DFT results

Within r²SCAN, CrNiPd4 (C2/m) is found to have a heat of formation of -0.06 eV atom⁻¹.